Calculated properties

r2SCAN+rVV10 on r2SCAN geometries predicts that a single Ni interstitial in H-free a-SiOC containing 9% C (charge state +1, averaged over cells) (remark: not checked against measurements; the glass is a bond-switching model) has an activation barrier for moving 10 Å from the ground-state site of 1.28 eV.
DD-r2SCAN predicts that Cr replacing Cd (CrCd) in zinc-blende CdTe (F-43m) (spin state with total moment 3 μB for defect charge +1 and 4 μB for defect charge 0) (remark: from an extrapolated curve; such barriers missed their lab check, and real ones can be far lower) has a classical e⁻ capture barrier (CCD curve crossing, q_initial = +1) of 1.97 eV, a Marcus barrier for electron capture in charge state +1 of 2.18 eV, a classical h⁺ capture barrier (CCD curve crossing, q_initial = 0) of 0.00 eV and a hole capture barrier from Marcus theory (initial charge state 0) of 0.00 eV.
rev-vdW-DF2 predicts that Al(iPr-amd)(CH3)* → Al(CH3)* + iPr-amd* on the Al-terminated Ni2Al3(10-11) surface (iPr-amd: N,N'-diisopropylacetamidinate) (remark: this method puts whole depositions too far uphill) has a reaction energy at infinite separation of the adsorbed species of -0.06 eV.
G0W0@ωB97X-D3(BJ)//ωB97X-D3(BJ) predicts that gaseous Zr(OMe)4(OMe2) (name: (dimethyl ether)tetramethoxozirconium) (remark: not checked against measurements) has an electron binding energy of occupied level 19, numbered downward from the highest with degenerate levels taken together of 23.9 eV, an electron binding energy of occupied level 20, numbered downward from the highest with degenerate levels taken together of 29.3 eV, an electron binding energy of occupied level 21, numbered downward from the highest with degenerate levels taken together of 32.5 eV and an electron binding energy of occupied level 22, numbered downward from the highest with degenerate levels taken together of 36.7 eV.
r2SCAN with HSE06 band edges gives a Ta interstitial (Ta_{i}) in MgAl2O4 spinel (Fd-3m) (remark: a lower state may be missing; spin-orbit coupling matters here, and is left out; less sure for a partly filled d or f shell; an unsure finite-size correction; the host's gap may be too narrow) a trap level Et − Ev (+4/+5) of 2.69 eV, a trap depth Ec − Et (+4/+5) of 4.49 eV, a trap level Et − Ev (+3/+4) of 3.65 eV, a trap depth Ec − Et (+3/+4) of 3.53 eV, a trap level Et − Ev (+2/+3) of 4.88 eV and a trap depth Ec − Et (+2/+3) of 2.30 eV.
r2SCAN+rVV10 gives a C atom (in C5MoO5; bonded to O and Mo) of reacted Mo(CO)6 (split into C5MoO5 (on Pt) and CO (on Pt)) on clean (111) surface of platinum (adsorbate coverage of 0.94 per nm²) (remark: other products may be lower) an interatomic distance between bonded C and O atoms of 1.13 angstrom, an interatomic distance between bonded C and Mo atoms of 2.06 angstrom and a height h above the top non-H atom of the adsorbate-free slab of 4.2 angstrom.
r2SCAN+rVV10 predicts that a free-standing (010) film of 6 cation layers cut from polar orthorhombic (Pca21) HfO2 (polar axis c, 2×1 cell, bare, doped with 2 Gd for Hf and 1 O vacancy per 53 Å² cell, dopants in the middle layers) (remark: not checked against measurements; includes the doped film's leaving its phase; the k-mesh can miss a band edge; 4f levels left out) has an ionization energy of the face with the higher pre-doping vacuum level of 7.86 eV, an E_vac − E_VBM at the face with the lower vacuum level before doping of 8.20 eV, an electron affinity on the side that had the higher vacuum level in the undoped film of 3.93 eV, a χ, face with the lower vacuum level pre-doping of 4.26 eV and a theoretical bandgap energy (counting any surface states) of 3.94 eV.
PBEsol on HSE06 geometries predicts that Pt on Ga's site in zinc-blende GaP (F-43m) (charge -2, spin 1/2, about Cs symmetry, nucleus: Pt with 4 P at 2.32 to 2.33 Å, part of the defect and with the most spin) (remark: transition-metal guests' couplings missed their lab check; much of the isotropic part may be the PAW potential's error; the orbital term is left out, and may be large) has an isotropic ¹⁹⁵Pt hyperfine coupling constant A_iso of -36.7 MHz.
BEEF-vdW on rev-vdW-DF2 geometries predicts that an ordered monolayer of the aminosilane C10H16F9NSi (O-H* + R-SiMe2(NMe2) → O-SiMe2R* + HNMe2, R = 1H,1H,2H,2H-perfluorohexyl) on hydroxyl-terminated α-Al2O3(0001) (bridging OH, 15.3 nm⁻²) (grafting density 3.41 molecules/nm², 2 per simulation cell) (remark: not checked against measurements) has a grafting energy per molecule from the vapour onto the ungrafted surface (favourable when negative) of 1.10 eV.
RPBE//rev-vdW-DF2 predicts that the reaction RuF5* + Al* → RuF4* + AlF* on Al/Ru-terminated RuAl(110) (remark: this method puts whole depositions too far uphill) has a reaction energy at infinite separation of the adsorbed species of -2.24 eV.
r2SCAN-D4/SMD//B3LYP-D4 gives Si–N bond cleavage in Si(CH3)(OH)2-NHSiH3 (a cluster model of SiCN) by aqueous F⁻ in the presence of NH4⁺ (3 additional explicit water molecules, 1 M preassociated etchant, associative pathway) (remark: this method missed its lab check; the change with temperature is unreliable; ωB97M-V's Si-N barriers are far below those from measured etch rates) a log10 of the pseudo-first-order Eyring rate constant per bond in s⁻¹ at 80 °C and 1 mol/L preassociated etchant of 3.0.
TASK on r2SCAN geometries gives SiGe:Cd (F-43m, [Cd] = 1.5×10²¹ cm⁻³, 6.25% of the Si sublattice) (ordered alloy, neutral dopants in a periodic supercell, undoped r2SCAN lattice parameters, without SOC) (remark: not checked against measurements) a ΔE on doping of the lowest split VBM level of -0.821 eV, a spectral weight carried by the lowest component of the split valence band maximum of 24 %, a shift caused by doping in the second lowest of the levels split from the top of the valence band of 0.547 eV and a weight of the second-lowest split VBM level in the spectral function of 71 %.
rev-vdW-DF2//r2SCAN+rVV10 predicts that the etch step (*O)3SiF + CF3(g) → (*O)2SiF(CF3) + *O• (CF3• breaking the Si-O back bond, from the Si side) on α-cristobalite SiO2(101) with 4.9 F per nm² (1.63 nm² cell) (remark: not checked against measurements) has an adsorption energy E_ads before reaction (negative = exothermic) of -0.15 eV and an energy of the product state with respect to the non-interacting reactants of 2.12 eV.
LAK on r2SCAN geometries gives an O atom (bonded to 2 In and 1 Ga; 2.92 Å from the defect) at interstitial H (charge -1; as a hydroxyl; nearest metals Ga at 2.4 Å, Ga at 2.5 Å, Ga at 2.5 Å, In at 2.9 Å and Ga at 3.2 Å) in amorphous In-Ga oxide (In:Ga = 1:2) (remark: such values missed their lab check; a learned potential made the glass; metals trap two of the electrons, and in HSE06 such forms are almost never as stable as charge +1) a ¹⁷O C_Q of -4.33 MHz.
r2SCAN+rVV10 predicts that SiMe3Cl adsorbed on fluorinated bixbyite Y2O3(111), with 9.3 F per nm² (0.52 intact molecules per nm²) (remark: one of several forms of this termination; at best metastable, as a reacted form is lower in r2SCAN+rVV10) has a surface deformation energy of 0.08 eV, a molecular deformation energy on adsorption of 0.09 eV, an interaction energy between the deformed adsorbate and the deformed surface of -0.79 eV and a nonlocal vdW term of the adsorption energy of -0.31 eV.
RPBE at r2SCAN's lattice predicts that interstitial C in C (Fd-3m) (charge -2, Cs symmetry, local vibrational mode: the 2nd highest of 3 found about its light atoms) (remark: the structure may be metastable in r2SCAN) has a harmonic wavenumber of 1581 1/cm.
r2SCAN ΔSCF on r2SCAN+rVV10 geometries gives an N atom (bonded to 2 C and Zr) of intact adsorbed ZrCp(NMe2)3 on OH-terminated m-ZrO2(-111) (4.5 bridging OH nm⁻²) (adsorbate coverage of 0.75 per nm²) (remark: not checked against measurements; partly dissociated, with a bond stretched by over 18%; a bond of the surface opens) a N 1s chemical shift relative to N bonded to 2 C and Zr in gaseous cyclopentadienyltris(dimethylamido)zirconium, averaged over 3 such atoms of -0.89 eV, an initial-state part of the N 1s shift (relative to N bonded to 2 C and Zr in gaseous ZrCp(NMe2)3, a mean over 3 such atoms) of 0.01 eV and a final-state (screening) part of the N 1s shift (relative to N bonded to 2 C and Zr in gaseous ZrCp(NMe2)3, a mean over 3 such atoms) of -0.90 eV.
B3LYP-D4/C-PCM predicts that the SiO2 model cluster Si(OH)2F-OSi(OH)3 at the third transition state of its silicon–oxygen bond cleavage by HF in aqueous medium (2 further explicit waters, etchant at 1 mol/L, associative path; at this point: Si-O breaks) has an interatomic distance r(Si-O) for the bond to the departing group of 2.150 angstrom and a magnitude of the imaginary wavenumber of 83 1/cm.
r2SCAN predicts that O replacing N paired with an O interstitial (O_{N}–O_{i}) in beta-Si3N4 (N site with 3 Si ligands, mean bond length 1.74 Å, net spin moment 1 μB when the charge is -2 and 0 μB when it is -3) (remark: one charge is never the lowest (negative U); such energies were too low in their lab check) has a vertical optical transition energy for electron ionization at q = -3 of 2.65 eV and a classical (Franck-Condon) emission energy for radiative hole capture at charge -3 of 2.34 eV.
DD-RSH-CAM gives P replacing Se (PSe) in paraguanajuatite (Bi2Se3) (6c Wyckoff site, 3 Bi neighbors, mean distance 2.85 Å) (remark: spin-orbit coupling matters here, and is left out; a charge may not be stable; an unsure finite-size correction; this method missed its lab check) a trap level Et − Ev (-1/+5) of 0.21 eV and a trap depth Ec − Et (-1/+5) of 0.54 eV.
HSE06 predicts that Pd replacing Al (PdAl) in wurtzite AlN (P63mc) (charge -2, spin 1/2, about Cs symmetry, nucleus: N with 3 Al at 1.82 Å and 1 Pd at 2.15 Å, 2.15 Å from the atom with the most spin) has a net p-electron spin within the atom's projector augmented-wave sphere of 0.064 electrons.
HISS gives Hf replacing In paired with an O self-interstitial (Hf_{In}–O_{i}) in InGaZnO4 (P2/m) (ordered cation arrangement, at the In site with 6 O nearest neighbours, mean distance 2.19 Å, net magnetization 1 μB in charge state +2 and 0 μB in charge state +1) (remark: such barriers missed their lab check, and real ones can be far lower) a classical e⁻ capture barrier (CCD curve crossing, q_initial = +2) of 0.27 eV, a Marcus barrier for electron capture in charge state +2 of 0.34 eV, a classical h⁺ capture barrier (CCD curve crossing, q_initial = +1) of 0.05 eV and a hole capture barrier from Marcus theory (initial charge state +1) of 0.06 eV.
HSE06 predicts that S atom adsorbed on the surface of a freestanding 1T-ZrS2 monolayer (remark: one charge is never the lowest in HSE06 (negative U); such values missed their lab check) has a trap level Et − Ev (-1/0) of 2.12 eV and a trap depth Ec − Et (-1/0) of -0.06 eV.
transition-state theory on r2SCAN+rVV10 gives the reaction Si-CH3 + HBr → Si-Br + CH4 of one molecule with one Si-CH3 bond in Si30C10O55H30 model of organosilicate glass (SiCOH) with a methyl-to-silicon ratio of 1:3 (site selected as typical, Si–C distance 1.83 Å, first shell of 3 O and 1 C for the attacked Si, 3 H and 1 Si for the leaving C, Si–C–neighbor angles 110°, 110°, 112°) (remark: not checked against measurements; the glass is a bond-switching model; may be several orders of magnitude too high; no tunnelling or back reaction) a lg k at 25 °C (rate constant k in s⁻¹, reactant molecule already beside the bond) of -13.9 and a reaction rate per bond at 25 °C in equilibrium with a gas reservoir at 1 bar (log10 of the value in s⁻¹) of -23.5.
ωB97X-D3(BJ) predicts that the transition state for conversion of Si(CH3)4 and HI into SiI(CH3)3 and CH4 by homogeneous vapor-phase protonolysis (on the S = 0 spin surface) has a magnitude of the imaginary wavenumber of 108 1/cm, a Si–H distance for the extra bond between the two reactants of 1.87 angstrom, a Mayer bond order of the additional Si–H bond between the two reactants of 0.18 and a total Hirshfeld charge of the reactant 1 fragment of 0.44 e.
PBEsol ΔSCF on r2SCAN+rVV10 geometries gives an N atom (in C6H16NSi; bonded to 2 C and Si) of reacted SiH3(NiPr2) (split into C6H16NSi (on Hf and O) and H (on Hf)) on bare monoclinic-phase HfO2 (001) substrate (adsorbate coverage of 0.95 per nm²) (remark: its lab check passed, but had no case like this; the surface is metastable, as it has a lower form; other products may be lower) a BE(N 1s) relative to E_vac of the surface prior to adsorption (single-line experimental calibration) of 403.93 eV.
optB88-vdW//rev-vdW-DF2 predicts that the reaction Ti(CH3)Cl3* + SiCl3* → Ti(CH3)Cl2* + SiCl4* on Si/Ti-terminated C54-TiSi2(131) (axes a < b < c) (remark: the same calculation in rev-vdW-DF2 missed its lab check; the saddle has no imaginary mode on a rigid slab) has an E_act vs. separately adsorbed reactants of 1.55 eV.
RPBE//rev-vdW-DF2 gives *SiClF2 → *SiClF + *F on the Co/Si-terminated CoSi2(110) facet an energy barrier for the surface reaction from the adsorbed initial state of 0.50 eV.
r2SCAN gives an extra C atom in amorphous W36Si14N50 (in one cell, at the most stable site, with nearby atoms Si 1.82, W 2.19, W 2.20, W 2.31, W 2.45, W 2.71 Å away) (remark: a learned potential made the glass) a ν_min of the three C modes (host fixed) of 398 1/cm, a ν2 of C (fixed host, ν1 ≤ ν2 ≤ ν3) of 495 1/cm and a highest of the three C vibrational frequencies with host atoms fixed of 783 1/cm.
RPBE gives a single Mo adatom on Cr-substituted Cu(111) (Cr in 1/4 of the top layer) (remark: not checked against measurements; the search for paths was incomplete; functionals disagree on its spin; the added element's arrangement is assumed) an activation energy for adatom hopping along the easiest direction of 0.778 eV and an Ea (exchange mechanism, adatom with surface atom) of 1.143 eV.
harmonic transition-state theory on optB88-vdW//rev-vdW-DF2 gives the reaction Ni(CH2CHCH2)(Cp)* → Ni(CH2CHCH)(Cp)* + H* on Al/Ni-terminated NiAl(110) precovered with 10.7 H per nm² (0.94 nm² cell) (remark: the same calculation in rev-vdW-DF2 missed its lab check on clean surfaces' barriers; the barrier may be too high, as the path starts above the reactants' lowest state; may be too fast, as any rise to the separated fragments isn't counted) a lg(k_fwd/s⁻¹) at 200 °C of -1.0, a lg(k_fwd/s⁻¹) at 300 °C of 1.2, a lg(k_fwd/s⁻¹) at 400 °C of 2.7 and a log₁₀ of the reaction probability per gas-surface collision at 300 °C, without blocking by the layer of -10.1.
ωB97M-V/SMD//B3LYP-D4 gives the aqueous cleavage of the Si-O bond of Si(OH)3-OB(OH)3⁻ (a cluster model of borosilicate glass) by HO2⁻ (keeping its O-O bond) (3 additional explicit water molecules, 1 M etchant, associative mechanism) (remark: this method missed its lab check; continuum solvation is poor at so high a charge) a Gibbs free energy of the reactant complex relative to the separated reactants at 25 °C of 0.4 kJ/mol, a Gibbs energy of activation Δ‡G for TS1 measured from the isolated reactants (formation of the Si-O bond, 25 °C) of 34.8 kJ/mol, a free energy of the adduct intermediate relative to the isolated reactants at 25 °C of 23.6 kJ/mol, a ΔG‡ of TS2 (Si–O scission with 2 H transfers, 25 °C) measured from the separated reactants of 63.2 kJ/mol and a product-complex free energy at 25 °C, referenced to the free reactants of 16.3 kJ/mol.